{"formula": "SrCu3Ru4O12", "sg": "Im-3", "xc": "DFT-r2SCAN", "max. NQR freq. (O) [MHz]": 1.65}
{"formula": "Cs2EuSnCl6", "sg": "Fm-3m, #225", "xc": "r2SCAN+rVV10", "max. NQR freq. (Cl) [MHz]": 4.87}